Simulation summary

MACE-MPA-0 (machine-learned potential) run on Sn2Cu3Ni2Co [Pm] finished: arithmetic mean of the Voigt and Reuss shear moduli = 44.30 GPa, VRH Young's modulus = 120.0 GPa, isotropic Poisson ratio (VRH) = 0.354, isotropic aggregate V_P = 4.595 km s⁻¹, transverse sound velocity v_t of the polycrystalline aggregate = 2.181 km s⁻¹, Debye temperature from elastic constants = 307.0 K